Computed values

At the r²SCAN+rVV10 level, a surface O atom (bonded to 3 Mo, and to Mg of the adsorbate; 0.1 Å above the adsorbate-free surface's top heavy atom; one of 2 alike) beside intact adsorbed MgCp2 on half-monolayer (2×1) phase of O in triply coordinated sites on Mo(110) (adsorbed at a surface density of 0.89 × 10¹⁴ per cm²) (remark: partly dissociated, with a bond stretched by over 18%) shows a shortest O-Mo bond distance of 2.07 Å, an O-Mo bond length (max) of 2.14 Å and an O–Mg bond length to the adsorbate of 2.08 Å.

According to transition-state theory on RPBE//r²SCAN+rVV10, the reaction Ge2H6(g) → GeH3* + GeH3* (dissociative adsorption; the two halves go to facing atoms of two dimer rows) at whichever two nearby dimer atoms give the lowest path (bare Si and bare Si) on clean Si(001)-2x1 with its in-plane lattice constant changed by −1.5% (surface supercell of 2.29 nm²) (remark: r2SCAN+rVV10 missed its lab check on barriers; a state with two lone dangling bonds may have a lower, spin-polarized form) has a log10 of the reaction rate per free site in s⁻¹ from the gas at 1 Torr and 400 °C of -5.2, a log10 of the reaction rate per free site in s⁻¹ from the gas at 1 Torr and 600 °C of -3.5, a log10 of the reaction rate per free site in s⁻¹ from the gas at 1 Torr and 800 °C of -2.4 and a log10 of the reaction rate per free site in s⁻¹ from the gas at 1 Torr and 1000 °C of -1.7.

At the harmonic transition-state theory on RPBE//rev-vdW-DF2 level, bond cleavage in CH$_3$NCH* yielding CH$_2$NCH* + H* on ε-TaN(10$\bar{1}$1) terminated by N atoms shows a log10 of the forward rate constant in s⁻¹ at 200 °C of -0.8, a log10 of the forward rate constant in s⁻¹ at 300 °C of 1.5, a log10 of the forward rate constant in s⁻¹ at 400 °C of 3.1 and a log10 k$_b$ (s⁻¹ per site, unit coverages) at 300 °C of -1.6.

According to r²SCAN+rVV10, a metal-ferroelectric-metal stack of (111)-oriented Pca2_1 HfO$_2$ and Pt(111) electrodes at zero bias (single-domain slab with 6 cation planes, fcc platinum strained to fit it, atomically abrupt interfaces, polarization measured from the cubic fluorite structure) (remark: not checked against measurements) has a mean out-of-plane polar cation–anion displacement δ$_z$ in the bulk crystal of 0.17 Å.

At the RPBE on rescaled r²SCAN geometries level, a freestanding (111) thin film (t = 1.89 nm) of intermetallic Al$_3$Sc [Pm$\bar{3}$m] (slab of 8 atomic layers, ordered F adlayer (3.5 atoms/nm²) on the top surface, 300 K, transport along [1$\bar{2}$1]) (remark: not checked against measurements) shows a conductance per unit width in the ballistic limit (Fermi energy shifted by -0.2 eV) of 8.89 G₀/nm, a conductance per unit width in the ballistic limit (Fermi energy shifted by -0.1 eV) of 8.11 G₀/nm, a conductance per unit width in the ballistic limit (Fermi energy shifted by +0.1 eV) of 7.89 G₀/nm and a conductance per unit width in the ballistic limit (Fermi energy shifted by +0.2 eV) of 8.00 G₀/nm.

At the ωB97M-V//r²SCAN+rVV10 level, SiMe2(NMe2)2 adsorbed on Si0.5Ge0.5(100)-(2×1), with one H on each dimer atom (undissociated, 0.82 molecules/nm²) (remark: not checked against measurements; one random arrangement of the alloy) shows an E$_{ad}$ (negative values indicate attraction to the surface) of -0.66 eV.

At the transition-state theory on r²SCAN+rVV10 level, (1-ethyl-1,4-cyclohexadiene)(ethylbenzene)ruthenium adsorbed on a full inhibitor layer of acetic acid (bound by AcOH → C2H3O2* + ½ H2; 5.6 per nm²) on bare TiN(100) surface (supercell area of 1.78 nm²) (remark: not checked against measurements; its electronic state is in doubt; with estimated vibrations) shows a base-10 logarithm of the rate constant for desorption of the intact molecule in s⁻¹ at 150 °C of 12.9.

According to r2SCAN meta-GGA, a Ga atom (bonded to 5 O; 2.54 Å from the defect) at interstitial H (charge +1; as a hydroxyl; nearest metals Zn at 2.5 Å, Ga at 2.5 Å, In at 2.6 Å, Zn at 2.6 Å and In at 2.9 Å) in amorphous InGaZnO4 (remark: such values missed their lab check; a learned potential made the glass; includes a lasting rearrangement of the glass) has a ⁷¹Ga QCC (C_Q) of -17.0 MHz and an EFG asymmetry parameter η of 0.54.